DFT results

Task: estimate the ωB97M-V with measured sublimation enthalpies and rev-vdW-DF2's formation energy of the solid result for the reaction Ni(iPr-dad)2(g) + Si2H6(g) → NiSi2(s) + iPr-dad(g) + CH3CHCH2(g) + CH2CCH2(g) + 2 HCN(g) + 5 H2(g) (iPr-dad: 1,4-diisopropyl-1,4-diazabutadiene) (remark: this method missed its lab check).
Answer: Δ_rH(298 K) 3.42 eV

Q: What does CCSD(T) with measured sublimation enthalpies give for the reaction Rh(hfac)(CO)2(g) + 1/2 H2(g) + 2 O2(g) → Rh(s) + CF3CHO(g) + CF2O(g) + 2 CO2(g) + 2 CO(g) + HF(g) (hfac: hexafluoroacetylacetonate)?
A: The Δ_rH(298 K) is -8.27 eV.

Q: What does ωB97M(2) with measured sublimation enthalpies and rev-vdW-DF2's formation energy of the solid give for the reaction MoOCl4(g) + 11/4 SiH3CH3(g) → MoSi2(s) + 3/4 SiCl4(g) + CO(g) + 17/4 H2(g) + 7/4 CH4(g) + HCl(g) (remark: the same calculation in ωB97M-V missed its lab check)?
A: The Δ_rH(298 K) is -2.90 eV.

Task: estimate the ωB97M(2) with measured sublimation enthalpies result for the reaction IrH(PF3)4(g) + 1/2 N2H4(g) → Ir(s) + 4 PF3(g) + NH3(g) (remark: the same calculation in ωB97M-V missed its lab check).
Answer: Δ_rH(298 K) 2.10 eV

Task: estimate the ωB97M-V with measured sublimation enthalpies result for the reaction Ru(acac)2(CO)2(g) + 2 O3(g) → Ru(s) + 12 CO(g) + 7 H2(g) (acac: acetylacetonate) (remark: this method missed its lab check).
Answer: Δ_rH(298 K) -5.85 eV

Q: What does CCSD(T) with measured sublimation enthalpies give for the reaction Mo(PhMe)2(g) + 10 CH3OH(g) → Mo(s) + 10 CO(g) + 14 CH4(g)?
A: The Δ_rH(298 K) is -4.17 eV.

Task: estimate the ωB97M-V with measured sublimation enthalpies and rev-vdW-DF2's formation energy of the solid result for the reaction 5 RhF6(g) + 13 SiH3CH3(g) → Rh5Si3(s) + 10 SiF3CH3(g) + 39/2 H2(g) + 3 CH3(g) (remark: this method missed its lab check).
Answer: Δ_rH(298 K) -95.48 eV

Task: estimate the CCSD(T) with measured sublimation enthalpies and rev-vdW-DF2's formation energy of the solid result for the reaction 3 Ir(acac)(CO)2(g) + 5/3 Si3H8(g) → Ir3Si5(s) + 3 CH3C(O)CHCCH2(g) + 3/2 CO2(g) + 9/2 CO(g) + 20/3 H2(g) + 3/2 H2O(g) (acac: acetylacetonate).
Answer: Δ_rH(298 K) 0.18 eV

Q: What does ωB97M-V with measured sublimation enthalpies give for WF₆(g) + 3/2 SiH₂Cl₂(g) → W(s) + 3/2 SiF₄(g) + 3 HCl(g) (remark: this method missed its lab check)?
A: The Δ_rH(298 K) is -3.88 eV.

Task: estimate the ωB97M(2) with measured sublimation enthalpies and rev-vdW-DF2's formation energy of the solid result for the reaction Ni(iPr-dad)2(g) + 1/2 Si2H6(g) → NiSi(s) + 10/3 CH3CHCH2(g) + 2 CH3CN(g) + 2 HCN(g) + 7/2 H2(g) (iPr-dad: 1,4-diisopropyl-1,4-diazabutadiene) (remark: the same calculation in ωB97M-V missed its lab check).
Answer: Δ_rH(298 K) 3.86 eV

Q: What does ωB97M-V with measured sublimation enthalpies and rev-vdW-DF2's formation energy of the solid give for the reaction Ti(N(CH3)2)2Cl2(g) + 11/3 Al(CH3)3(g) + 9/2 H2(g) → Al3Ti(s) + 2/3 AlCl3(g) + 2 CH3NCH2(g) + 11 CH4(g) (remark: this method missed its lab check)?
A: The Δ_rH(298 K) is -4.74 eV.

Task: estimate the ωB97M(2) with measured sublimation enthalpies and rev-vdW-DF2's formation energy of the solid result for the reaction Ti(N(CH3)2)3Cp(g) + Al(C2H5)3(g) → TiAl(s) + 7 C2H4(g) + 3 HCN(g) + 7/2 H2(g) (remark: the same calculation in ωB97M-V missed its lab check).
Answer: Δ_rH(298 K) 9.62 eV